First-principles data

When tetragonal YAgCu in I4mm is calculated with LDA (VWN), the DOS within ~0.2 eV of E$_{F}$ is 0.438 states/eV per atom and the Fermi velocity averaged over the Fermi surface is 5.577 10⁵ m/s. When the tetragonal Sc$_{2}$SbTe(110) surface in P4/mmm (slab thickness = 11.6 Å) is calculated with BEEF-vdW, the DOS within ~0.2 eV of E$_{F}$ is 0.606 states/eV per atom.